We ran GGA-PBEsol on AuAlS<sub>2</sub> [P2/c] (uniaxial strain ε = +0.75% along [001]) (remark: without LO-TO splitting) and found that its top optical phonon is 440 cm⁻¹.
We ran PET-OMat-S (machine-learned potential) on GeSi<sub>2</sub> [P3m1] (uniaxial strain ε = -1.2% along [0001]) and found that its energy relative to the unstrained cell is 1.499 meV/atom and its uniaxial stress, positive in tension is -1.904 GPa.
When ZnMoN<sub>2</sub> [P6<sub>3</sub>/mmc] is calculated with GGA-PBEsol (remark: without LO-TO splitting), the top optical phonon is 724 cm⁻¹.
We ran HSE03 on Ge3Sn3C2 [R3m] and found that its density of states within about 0.2 eV of the Fermi level is 0.161 states/eV per atom.
We ran r2SCAN-L on In<sub>2</sub>Te [P-3m1] and found that its density of states within about 0.2 eV of the Fermi level is 0.269 states/eV per atom.
We ran PET-OMat-S (machine-learned potential) on Mg<sub>2</sub>Pd<sub>2</sub>Sn [Immm] and found that its energy of formation is -0.5 eV per atom.
When cubic double perovskite Sr<sub>2</sub>AlNbO<sub>6</sub> is calculated with GGA-PBEsol, the Poisson's ratio (Hill average) is 0.242, the longitudinal speed of sound in a polycrystal is 7.724 km/s, the transverse speed of sound in a polycrystal is 4.508 km/s and the elastic Debye temperature is 655.3 K.
We ran HSE06 on B2 RhAl ((110) biaxial strain, ε = -3%) and found that its calculated band gap is 0.0 eV.
When Li<sub>3</sub>VS<sub>3</sub>Se [R3m] is calculated with HSE06, the volume is 27 Å³ per atom.
When BaCa<sub>2</sub>SiO<sub>5</sub> [P-42m] is calculated with r²SCAN, the calculated band gap is 3.0 eV.
When Pt<sub>4</sub>SiP [R-3m] is calculated with optB88-vdW, the volume is 16 Å³ per atom.
We ran r²SCAN on Ba<sub>3</sub>Mg<sub>2</sub>Cu<sub>2</sub>As<sub>4</sub> [P-3m1] (remark: without LO-TO splitting) and found that its top optical phonon is 290 cm⁻¹.
When LaIrAs2 [R-3m] is calculated with r²SCAN, the lowest optical phonon at the zone centre (negative if imaginary) is 96.21 cm⁻¹.
We ran rVV10 on SiS [Cmc2<sub>1</sub>] ((010) biaxial strain, ε = +2%) and found that its longest distance from S to its first shell of neighbours is 2.194 Å and its strain normal to the (010) plane is -2.053 %.
When IrNiIn4 [P4/mmm] is calculated with HISS, the volume is 20 Å³ per atom.
We ran mBEEF on CaAgMgSi2 [I-4m2] and found that its energy of formation is -0.3 eV per atom.
We ran BEEF-vdW on In<sub>5</sub>Al [C2/m] (lattice fixed to that of In<sub>5</sub>Sn) and found that its calculated band gap is 0.0 eV.
When Ca<sub>2</sub>BiSb<sub>2</sub> [Immm] is calculated with HSE06, the volume is 30 Å³ per atom.
We ran PET-OMat-S (machine-learned potential) on MgZnMo<sub>2</sub>N<sub>4</sub> [P-3m1] and found that its elastic constant C44 is 60.23 GPa, its Poisson's ratio (Hill average) is 0.292, its longitudinal speed of sound in a polycrystal is 7.613 km/s, its transverse speed of sound in a polycrystal is 4.128 km/s and its elastic Debye temperature is 635.9 K.
When Mg3Cd2ZnS6 [P3m1] is calculated with r2SCAN+D3(BJ)-ATM, the volume is 23 Å³ per atom.
We ran r²SCAN on Ru<sub>2</sub>Si [P-62m] and found that its lowest optical phonon at the zone centre (negative if imaginary) is 88.61 cm⁻¹.
When BaSrCa<sub>2</sub>Sn<sub>2</sub> [Pmn2<sub>1</sub>] is calculated with WC (remark: doubtful: it includes the strain energy of another functional's geometry), the energy of mixing from BaCaSn and SrCaSn in the Pnma structure is 2.592 meV/atom.
We ran r²SCAN on KNaZn<sub>3</sub>O<sub>4</sub> [Cm] and found that its mean electron mass is 0.29 electron masses.
We ran GGA-PBEsol on SrGa<sub>3</sub> [R-3m] and found that its density of states within about 0.2 eV of the Fermi level is 0.338 states/eV per atom, its mean Fermi velocity is 7.725 10⁵ m/s, its shear modulus (Hill average) is 20.31 GPa, its Young's modulus (Hill average) is 53.07 GPa, its elastic constant C11 is 82.89 GPa and its elastic constant C12 is 37.58 GPa.
When MnSnS<sub>4</sub> [P2/m] (sheared by +4.5% between the [010] and [001] axes) is calculated with PBEsol+DMFT, the largest lasting moment of a d shell in the paramagnet is 3.103 μB and the largest instantaneous moment of a d shell is 3.342 μB.
When BaSrAu<sub>2</sub>Ga<sub>2</sub>Sn<sub>4</sub> [Amm2] is calculated with HSE06, the calculated band gap is 0.0 eV.
When CdInGaSe<sub>2</sub>Te<sub>2</sub> [C2] is calculated with optB88-vdW, the volume is 32 Å³ per atom.
When Ga<sub>7</sub>As<sub>4</sub>Sb<sub>3</sub> [R3m] (at p = 4 GPa) is calculated with r²SCAN, the volume is 24 Å³ per atom.
We ran HSE06 on MnTiF<sub>6</sub> [Fm-3m] (under uniaxial strain of +2% in the [111] direction, other dimensions fixed) and found that its mean distance to the nearest neighbour is 1.903 Å, its shortest distance from Ti to its first shell of neighbours is 1.870 Å and its longest distance from Ti to its first shell of neighbours is 1.870 Å.
We ran HSE06+D3(BJ) on FeNO<sub>2</sub>F<sub>6</sub> [Cmmm] (at p = 6 GPa) (remark: without LO-TO splitting) and found that its top optical phonon is 2539 cm⁻¹.
When GaAl<sub>3</sub>P<sub>3</sub>As [Pmm2] is calculated with r2SCAN+D4 (remark: without LO-TO splitting), the top optical phonon is 469 cm⁻¹.
When Cs<sub>2</sub>MoOBr<sub>5</sub> [I4mm] ((001) biaxial strain, ε = +3%) is calculated with GGA-PBEsol, the net moment is 0.1 μB per atom.